DFT results

| Formula | Space group | System | Method | Remark | Result |
|---|---|---|---|---|---|
| baddeleyite-type hafnium(IV) oxide | - | zirconium–nitrogen defect pair (Zr_Hf–N_i), charge -1, on the O site with 3 Hf at 2.04 to 2.14 Å | r2SCAN | such values missed their lab check | defect-induced change in the 1s binding energy of one oxygen atom 3.1 Å from the center of the defect (initial-state model, relative to the perfect crystal) -0.27 eV; defect-induced change in the 1s binding energy of one oxygen atom 3.3 Å from the center of the defect (initial-state model, relative to the perfect crystal) -0.29 eV; initial-state O 1s ΔBE referenced to the defect-free host (1 atom, distance to defect center 3.5 Å, algebraic minimum over 2 nonequivalent sites at that distance) -0.24 eV; O 1s BE shift vs. defect-free bulk in the initial-state approximation (single atom 3.5 Å from the defect centre, higher-valued of 2 environments at this distance) -0.16 eV; defect-induced change in the 1s binding energy of one oxygen atom 3.7 Å from the center of the defect (initial-state model, relative to the perfect crystal) -0.22 eV; defect-induced change in the 1s binding energy of one oxygen atom 3.9 Å from the center of the defect (initial-state model, relative to the perfect crystal) -0.30 eV |
| beta-gallium sesquioxide | C2/m | calcium–silicon defect pair (Ca_Ga–Si_Ga), charge 0, on the Ga site with 6 O at 1.94 to 2.07 Å and the Ga site with 4 O at 1.84 to 1.87 Å | r2SCAN | such values missed their lab check | initial-state O 1s ΔBE referenced to the defect-free host (1 atom, distance to defect center 3.4 Å, algebraic minimum over 2 nonequivalent sites at that distance) -0.83 eV; O 1s BE shift vs. defect-free bulk in the initial-state approximation (single atom 3.4 Å from the defect centre, higher-valued of 2 environments at this distance) -0.54 eV; defect-induced change in the 1s binding energy of one oxygen atom 3.8 Å from the center of the defect (initial-state model, relative to the perfect crystal) -0.62 eV; defect-induced change in the 1s binding energy of one oxygen atom 4.9 Å from the center of the defect (initial-state model, relative to the perfect crystal) 0.00 eV |
| cubic yttrium sesquioxide | - | fluorine–nitrogen defect pair (F_O–N_O), charge 0 | r2SCAN | such values missed their lab check | defect-induced change in the 1s binding energy of one oxygen atom 4.2 Å from the center of the defect (initial-state model, relative to the perfect crystal) 0.14 eV; defect-induced change in the 1s binding energy of one oxygen atom 4.4 Å from the center of the defect (initial-state model, relative to the perfect crystal) -0.13 eV; defect-induced change in the 1s binding energy of one oxygen atom 5.3 Å from the center of the defect (initial-state model, relative to the perfect crystal) 0.21 eV; defect-induced change in the 1s binding energy of one oxygen atom 5.5 Å from the center of the defect (initial-state model, relative to the perfect crystal) 0.18 eV |
| alpha-aluminum(III) oxide | R-3c | gallium–silicon defect pair (Ga_Al–Si_Al), charge +1 | r2SCAN | such values missed their lab check | defect-induced change in the 1s binding energy of one oxygen atom 0.8 Å from the center of the defect (initial-state model, relative to the perfect crystal) 0.88 eV; defect-induced change in the 1s binding energy of one oxygen atom 2.0 Å from the center of the defect (initial-state model, relative to the perfect crystal) 0.42 eV; defect-induced change in the 1s binding energy of one oxygen atom 2.1 Å from the center of the defect (initial-state model, relative to the perfect crystal) 0.61 eV; defect-induced change in the 1s binding energy of one oxygen atom 2.2 Å from the center of the defect (initial-state model, relative to the perfect crystal) 0.92 eV; defect-induced change in the 1s binding energy of one oxygen atom 2.5 Å from the center of the defect (initial-state model, relative to the perfect crystal) 0.88 eV; defect-induced change in the 1s binding energy of one oxygen atom 2.7 Å from the center of the defect (initial-state model, relative to the perfect crystal) 0.47 eV |
| hafnon (hafnium(IV) silicate) | - | vacancy–vacancy defect pair (V_O–V_O), charge +2 | r2SCAN | such values missed their lab check | O 1s BE(defective) − BE(pristine), initial state only, 2-atom mean for the lower-valued of 2 kinds of site at 2.5 Å from the defect centre 0.76 eV; initial-state ΔE_B(O 1s) w.r.t. perfect crystal (avg. of 2 atoms at r = 2.5 Å from defect center, higher-valued of 2 site types at this r) 0.90 eV; initial-state O 1s core-level binding-energy shift relative to the perfect crystal, averaged over 2 atoms 3.0 Å from the defect center 1.04 eV; initial-state O 1s core-level binding-energy shift relative to the perfect crystal, averaged over 4 atoms 3.7 Å from the defect center 0.79 eV; O 1s BE(defective) − BE(pristine), initial state only, 2-atom mean for the lower-valued of 2 kinds of site at 4.0 Å from the defect centre 0.54 eV; initial-state ΔE_B(O 1s) w.r.t. perfect crystal (avg. of 2 atoms at r = 4.0 Å from defect center, higher-valued of 2 site types at this r) 0.85 eV |
| monoclinic zirconium(IV) oxide | - | silver at the zirconium position (Ag_Zr), charge -3 | r2SCAN | such values missed their lab check | O 1s BE(defective) − BE(pristine), initial state only, 2-atom mean for the lower-valued of 2 kinds of site at 2.3 Å from the defect centre -0.94 eV; O 1s BE shift vs. defect-free bulk in the initial-state approximation (single atom 2.3 Å from the defect centre, higher-valued of 2 environments at this distance) -0.82 eV; O 1s binding-energy shift from the defect-free crystal in the initial-state approximation (average of 2 atoms 2.5 Å from the defect center, 3rd highest shift of 3 distinct groups at that distance) -0.99 eV; initial-state O 1s core-level binding energy shift relative to the pristine crystal for an atom 2.5 Å from the defect center (2nd highest value among 3 inequivalent site types at that distance) -0.93 eV; O 1s binding energy shift from the defect-free crystal in the initial-state approximation, for one atom 2.5 Å from the defect centre (highest value of 3 site types at this distance) -0.76 eV; defect-induced change in the 1s binding energy of one oxygen atom 3.6 Å from the center of the defect (initial-state model, relative to the perfect crystal) -0.53 eV |
| HfZrO4 | Pc | Ga on Hf's site next to N on O's site, polar orthorhombic phase, Hf and Zr in alternate (001) planes, charge +2, on the O site with 2 Hf at 2.12 to 2.24 Å and 2 Zr at 2.15 to 2.26 Å | r2SCAN | such values missed their lab check | initial-state O 1s core-level binding-energy shift relative to the perfect crystal, averaged over 2 atoms 2.0 Å from the defect center 2.20 eV; defect-induced change in the 1s binding energy of one oxygen atom 2.2 Å from the center of the defect (initial-state model, relative to the perfect crystal) 0.46 eV; defect-induced change in the 1s binding energy of one oxygen atom 2.6 Å from the center of the defect (initial-state model, relative to the perfect crystal) 0.28 eV; defect-induced change in the 1s binding energy of one oxygen atom 2.7 Å from the center of the defect (initial-state model, relative to the perfect crystal) 0.40 eV; defect-induced change in the 1s binding energy of one oxygen atom 2.8 Å from the center of the defect (initial-state model, relative to the perfect crystal) 0.48 eV; defect-induced change in the 1s binding energy of one oxygen atom 3.0 Å from the center of the defect (initial-state model, relative to the perfect crystal) 0.30 eV |
| tetragonal strontium titanium trioxide | I4/mcm | gold at the titanium position (Au_Ti), charge +1 | r2SCAN | such values missed their lab check | initial-state O 1s core-level binding-energy shift relative to the perfect crystal, averaged over 6 atoms 2.0 Å from the defect center 0.74 eV; defect-induced change in the 1s binding energy of one oxygen atom 4.3 Å from the center of the defect (initial-state model, relative to the perfect crystal) 0.11 eV; defect-induced change in the 1s binding energy of one oxygen atom 4.4 Å from the center of the defect (initial-state model, relative to the perfect crystal) 0.11 eV |